Formula	Case	Method	Remark	A_iso(¹¹⁵In) [MHz]	Principal value of A(¹¹⁵In) with the smallest magnitude [MHz]	Principal hyperfine parameter Aii of ¹¹⁵In (second largest in magnitude) [MHz]	Principal ¹¹⁵In hyperfine coupling constant of greatest magnitude [MHz]
low-density amorphous InGaZnO4 (4.75 g/cm³)	In atom (neighbours O at 2.02, 2.04, 2.10, 2.17 and 2.39 Å; nearest metal Zn at 2.95 Å; 4.6 Å from the defect) at interstitial H (charge 0; as H on metal; nearest metals In at 1.8 Å, Ga at 3.0 Å, Ga at 3.6 Å, Zn at 3.6 Å and Zn at 4.3 Å)	r2SCAN	a learned potential made the glass; the structure isn't a minimum in HSE06; this method's Ga and In couplings were 30 to 70% too small in two measured radicals; the isotropic part lacks core polarization; this form is never the stable one in HSE06	-83.1	-73.4	-87.4	-88.4